DFT results

crystal, symmetry, case, measured, functional, remark, result
BiSb3S3Te3, "Cm, no. 8", -, -, PET-MAD-S 1.6+D3(BJ) (machine-learned potential), -, bulk modulus 24 GPa
B2GaAl2P5, "R3m, no. 160", -, -, LDA, -, theoretical band gap 0.6 eV
polar orthorhombic HfO2, "Pca21, no. 29", "(100) face, 10.4 Å film", bulk HfO2 (phase not stated): smallest direct gap = 5.9 eV, optB86b-vdW, "doubtful: the cells may differ in a second way, such as a distortion that only some of them made, so their differences needn't come from the stated change", theoretical smallest direct gap 4.103 eV
InGaSTe, Pmn21, -, -, PBEsol, without LO-TO splitting, highest zone-center phonon 295 cm⁻¹